At the r2SCAN level, PmLaO2Cl2 [P4mm, no. 99] shows a formation energy from the elements of -3.46 eV/atom.
At the r2SCAN level, WBe4O7 [F-43m, no. 216] shows a formation energy relative to the convex hull of 36 meV atom⁻¹, an atomisation energy per atom of 6.31 eV/atom, a density ρ of 5.04 g/cc and a ΔHf (incl. SOC) of -2.716 eV/atom.
At the r2SCAN level, Y2NiAl8 [P4/mmm] shows an unscreened Drude ħω_p of 4.94 eV, a lowest principal unscreened plasma frequency of 3.05 eV, a lowest bulk plasmon energy of 15.49 eV, a solar absorptance αs (opaque) of 42 %, a light transmittance τv of a 10 nm layer of 16 % and a spectral width of the indefinite-permittivity range of 0.00 eV.
According to r2SCAN, SnIrCoMg [F-43m, no. 216] has a Fermi-level density of states g(EF) in the presence of SOC of 0.25 per eV per atom.